Within HSE06, Au2GdSi2 [P4/nmm, tetragonal] is found to have a net magnetic moment μ of 1.42 Bohr magnetons per atom. Within r2SCAN+SOC, Al4Au2PtPdSr2 [Amm2, orthorhombic] (remark: doubtful: it includes the strain energy of another functional's geometry) is found to have a ΔE_f of -0.82 eV per atom. Within HSE06, AuGeBi [P3m1, trigonal] is found to have a calculated VBM–CBM gap of 0.00 eV. Ti5Ru6W [Cmmm, orthorhombic] (in the WRu6Al5 lattice) was studied in PBEsol, where its bulk modulus B_0 equals 314 GPa. Within LAK, Bi2HfBaO8 [C2/m, monoclinic] (remark: doubtful) is found to have a hole eff. mass (directional harmonic avg.) of 5.233 m_e. Ga7AlS8 [P3m1] (+2% biaxial strain in the (0001) plane) was studied in HSE06+D3, where its lattice parameter a equals 3.649 angstrom, its unit-cell parameter c equals 31.45 angstrom, its density ρ equals 3.533 g cm⁻³, its average distance from each atom to its closest neighbor equals 2.345 angstrom, its shortest bond length from Al to its first coordination sphere equals 2.327 angstrom and its first-shell Al bond distance (max.) equals 2.504 angstrom. Within HSE06, GaHfMg2 [P4/mmm, tetragonal] (remark: without LO-TO splitting) is found to have a top zone-centre optical mode of 316 1/cm. Within PBEsol, Pd3BaGe [Imma, orthorhombic] is found to have a lowest zone-center optical phonon frequency (negative if imaginary) of 56.10 1/cm.